First-principles data

compound, symmetry, system, theory, remark, result
baddeleyite (ZrO2), -, "Ir_{Zr} center, charge 0, spin 1/2, about C1 symmetry, nucleus: O with 1 Ir at 2.12 Å and 3 Zr at 2.18 to 2.41 Å, 2.12 Å from the atom with the most spin", r2SCAN on HSE06 geometries, in a test radical the isotropic part was over 25% off the all-electron value, isotropic ¹⁷O HFCC -6.97 MHz; electron–nuclear dipolar coupling constant T for ¹⁷O (A∥ = A_iso + 2T) -4.47 MHz
alpha-quartz SiO2, P3221, "Ge on Si's site next to interstitial Cu, charge 0, spin 1/2, about C1 symmetry, nucleus: O with 1 Si at 1.61 Å, 1 Cu at 1.93 Å and 1 Ge at 2.09 Å, 1.93 Å from the atom with the most spin", DD-PBE0 on HSE06 geometries, this charge is never the stable one, isotropic ¹⁷O HFCC -191 MHz; electron–nuclear dipolar coupling constant T for ¹⁷O (A∥ = A_iso + 2T) -31.6 MHz; ¹⁷O CQ -3.16 MHz; net spin within the atom's Voronoi cell 0.191 electrons
β-Ga2O3, -, "S_{O}–In_{Ga} complex, charge +1, spin 1/2, on the O site with 3 Ga at a mean 1.91 Å and the Ga site with 6 O at a mean 2.00 Å, about C1 symmetry, nucleus: O with 3 Ga at 1.89 to 2.09 Å, 2.39 Å from the atom with the most spin", PBEsol on HSE06 geometries, this charge is never the stable one, isotropic ¹⁷O HFCC -72.2 MHz; electron–nuclear dipolar coupling constant T for ¹⁷O (A∥ = A_iso + 2T) -49.3 MHz; net spin within the atom's Voronoi cell 0.315 electrons
monoclinic HfO2, -, "Re_{Hf} center, charge +2, spin 1/2, about C1 symmetry, nucleus: O with 1 Re at 1.98 Å and 2 Hf at 2.11 to 2.12 Å, 1.98 Å from the atom with the most spin", PBEsol on HSE06 geometries, -, isotropic ¹⁷O HFCC -0.19 MHz; electron–nuclear dipolar coupling constant T for ¹⁷O (A∥ = A_iso + 2T) -4.54 MHz; ¹⁷O CQ -4.19 MHz; net spin within the atom's Voronoi cell 0.028 electrons
θ-Al2O3, -, "Mg_{Al}–Mg_{Al} complex, charge 0, spin 1, on the Al site with 6 O at a mean 1.93 Å and the Al site with 6 O at a mean 1.93 Å, about Ci symmetry, nucleus: O with 3 Al at 1.77 to 1.88 Å, 2.61 Å from the atom with the most spin, mean of 2 alike", PBEsol on HSE06 geometries, -, isotropic ¹⁷O HFCC -3.50 MHz; electron–nuclear dipolar coupling constant T for ¹⁷O (A∥ = A_iso + 2T) -5.45 MHz; ¹⁷O CQ 3.03 MHz; net spin within the atom's Voronoi cell 0.068 electrons
HfZrO4, Pc, "V_{O}–La_{Zr} complex, polar orthorhombic phase, Hf and Zr in alternate (001) planes, charge 0, spin 1/2, on the O site with 1 Hf and 2 Zr at a mean 2.11 Å, about C1 symmetry, nucleus: O with 2 Zr at 2.05 to 2.28 Å and 2 Hf at 2.13 to 2.25 Å, 5.48 Å from the atom with the most spin", r2SCAN on HSE06 geometries, in a test radical the isotropic part was over 25% off the all-electron value, isotropic ¹⁷O HFCC -9.88 MHz; electron–nuclear dipolar coupling constant T for ¹⁷O (A∥ = A_iso + 2T) -1.81 MHz
rutile SnO2, -, "Y_{Sn} center, charge 0, spin 1/2, about Cs symmetry, nucleus: O with 3 Sn at 2.06 to 2.10 Å, 2.84 Å from the atom with the most spin, mean of 2 alike", DD-PBE0 on HSE06 geometries, -, isotropic ¹⁷O HFCC -2.44 MHz; electron–nuclear dipolar coupling constant T for ¹⁷O (A∥ = A_iso + 2T) -4.76 MHz; ¹⁷O CQ 6.38 MHz; net spin within the atom's Voronoi cell 0.024 electrons
MgO, Fm-3m, "Pd on Mg's site, charge -1, spin 1/2, about D4h symmetry, nucleus: O with 5 Mg at 1.92 to 2.08 Å and 1 Pd at 2.38 Å, 2.38 Å from the atom with the most spin, mean of 2 alike", DFT-HSE06, -, isotropic ¹⁷O HFCC 7.68 MHz; electron–nuclear dipolar coupling constant T for ¹⁷O (A∥ = A_iso + 2T) 0.04 MHz; ¹⁷O CQ 0.72 MHz; quadrupole asymmetry parameter 0.00; net spin within the atom's Voronoi cell -0.008 electrons; integrated s spin density inside the atomic PAW sphere -0.001 electrons
hexagonal La2O3, P-3m1, "Y_{La}–Y_{La} complex, charge +1, spin 1/2, about Cs symmetry, nucleus: O with 2 Y at 2.28 Å, 1 O at 2.36 Å and 2 La at 2.50 to 2.74 Å, 2.36 Å from the atom with the most spin", DD-PBE0 on HSE06 geometries, -, isotropic ¹⁷O HFCC -50.8 MHz; electron–nuclear dipolar coupling constant T for ¹⁷O (A∥ = A_iso + 2T) -59.4 MHz; ¹⁷O CQ -6.69 MHz; net spin within the atom's Voronoi cell 0.376 electrons
cubic Y2O3, Ia-3, "Ca on Y's site next to F on O's site, charge +1, spin 1/2, on the Y site with 6 O at a mean 2.28 Å, about C1 symmetry, nucleus: O with 3 Y at 2.31 to 2.55 Å and 1 Ca at 2.48 Å, with the most spin", DFT-HSE06, -, isotropic ¹⁷O HFCC -36.3 MHz; electron–nuclear dipolar coupling constant T for ¹⁷O (A∥ = A_iso + 2T) -116 MHz; ¹⁷O CQ -14.9 MHz; quadrupole asymmetry parameter 0.05; net spin within the atom's Voronoi cell 0.796 electrons; integrated s spin density inside the atomic PAW sphere 0.010 electrons
alpha-quartz GeO2, P3121, "Al on Ge's site next to P on Ge's site, charge +1, spin 1/2, about C1 symmetry, nucleus: O with 1 Al at 1.69 Å and 1 Ge at 1.72 Å, 2.73 Å from the atom with the most spin", PBEsol on HSE06 geometries, "HSE06, which gave the structure, may spread the hole too far", isotropic ¹⁷O HFCC -3.54 MHz; electron–nuclear dipolar coupling constant T for ¹⁷O (A∥ = A_iso + 2T) -19.3 MHz; ¹⁷O CQ -5.14 MHz; net spin within the atom's Voronoi cell 0.127 electrons
anatase TiO2, I41/amd, "vanadium (V, which isn't a vacancy) on Ti's site, charge -1, spin 1, about C2v symmetry, nucleus: O with 2 Ti at 1.88 to 1.89 Å and 1 V at 2.07 Å, 2.07 Å from the atom with the most spin", DD-PBE0 on HSE06 geometries, -, isotropic ¹⁷O HFCC 1.26 MHz; electron–nuclear dipolar coupling constant T for ¹⁷O (A∥ = A_iso + 2T) -1.29 MHz; ¹⁷O CQ 1.58 MHz; net spin within the atom's Voronoi cell 0.013 electrons
HfSiO4, I41/amd, "N on O's site next to Ti on Hf's site, charge 0, spin 1/2, about Cs symmetry, nucleus: O with 1 Si at 1.64 Å, 1 Ti at 2.02 Å and 1 Hf at 2.30 Å, 2.91 Å from the atom with the most spin, mean of 2 alike", DD-PBE0 on HSE06 geometries, -, isotropic ¹⁷O HFCC -3.79 MHz; electron–nuclear dipolar coupling constant T for ¹⁷O (A∥ = A_iso + 2T) -2.52 MHz; ¹⁷O CQ -3.44 MHz; net spin within the atom's Voronoi cell 0.014 electrons